r2SCAN molecular dynamics gives the recoil ejection of Ge from the surface of bare (100) face of Ge with tilted dimers in p(2×2) periodicity (one run with a 11.08 eV kick on the outermost Ge, bonded to the surface by 3 Ge-Ge bonds, 50° from the outward normal at a random open azimuth, 1.28 nm² surface cell at 0 K) a magnetic moment within the Ge's atomic spheres (at 14.84 fs) of 0.00 μB, a magnetic moment within the Ge's atomic spheres (at 31.52 fs) of 0.33 μB, a magnetic moment within the Ge's atomic spheres (at 52.01 fs) of 0.60 μB, a magnetic moment within the Ge's atomic spheres (at 73.75 fs) of 0.68 μB, a magnetic moment within the Ge's atomic spheres (at 100.67 fs) of 0.70 μB and a magnetic moment within the Ge's atomic spheres (at 127.54 fs) of 0.68 μB.